| Compound | Space group | System | Functional | Remark | Result |
|---|---|---|---|---|---|
| monoclinic HfO₂ | P2₁/c | defect pair of a vacant Hf site and Zr substituting for Hf (Va_Hf–Zr_Hf) | PBE0 | the host may rearrange around Zr_Hf–v_Hf(0); the host may rearrange around Zr_Hf–v_Hf(-1) | transition level ε(0/−) measured from the VBM 2.31 eV |
| rhombohedral TlDySe₂ | R3̄m | Zr substituting for Dy (Zr_Dy), in the growth that favours it most | r²SCAN+rVV10 with HSE06 band edges | - | formation energy (charge +1, Fermi level at VBM) -0.41 eV; formation energy (charge 0, Fermi level at VBM) 0.58 eV; formation energy (charge -1, Fermi level at VBM) 1.98 eV; formation energy (charge -2, Fermi level at VBM) 3.90 eV; formation energy (charge -3, Fermi level at VBM) 6.34 eV |